barium metatitanate [P4mm], tetragonal perovskite structure, in shear on (011) along [100], other stresses relaxed
functional: RPBE
remark: not checked against measurements; in r2SCAN the structure is unstable, or nearly so, even before it's strained; the structure may change to another form before the highest stress; earlier instabilities weren't tested; the crystal gives way abruptly
engineering shear strain γ<sub>m</sub> corresponding to the stress maximum: 11.4 %

AlAs [F-43m], in shear on (001) along [110], other stresses relaxed
functional: r²SCAN
remark: not checked against measurements
engineering shear strain γ<sub>m</sub> corresponding to the stress maximum: 31.5 %

yttrium sesquioxide [Ia-3], bixbyite-type structure, in shear on (011) along [100], other stresses relaxed
functional: r²SCAN
remark: not checked against measurements; earlier instabilities weren't tested
engineering shear strain γ<sub>m</sub> corresponding to the stress maximum: 22.8 %

gallium(III) antimonide [F-43m], in shear on (111) along [11-2], other stresses relaxed
functional: r²SCAN
remark: not checked against measurements
engineering shear strain γ<sub>m</sub> corresponding to the stress maximum: 28 %

beryllium monoxide [P6<sub>3</sub>mc], wurtzite structure, in shear on (10-10) along [-12-10], other stresses relaxed
functional: r²SCAN
remark: not checked against measurements
engineering shear strain γ<sub>m</sub> corresponding to the stress maximum: 31.5 %

Al3 Ir1 [P6<sub>3</sub>/mmc], Na3As-type structure, in shear on (01-10) along [2-1-10], other stresses relaxed
functional: r²SCAN
remark: not checked against measurements; the crystal gives way abruptly
engineering shear strain γ<sub>m</sub> corresponding to the stress maximum: 21.9 %

hafnium(IV) carbide [Fm-3m], in shear on (001) along [110], other stresses relaxed
functional: RPBE
remark: not checked against measurements
engineering shear strain γ<sub>m</sub> corresponding to the stress maximum: 24.5 %

gold [Fm-3m], in shear on (111) along [1-10], other stresses relaxed
functional: r²SCAN
remark: not checked against measurements; so low a stress is rough, and there may be a later peak
engineering shear strain γ<sub>m</sub> corresponding to the stress maximum: 8.3 %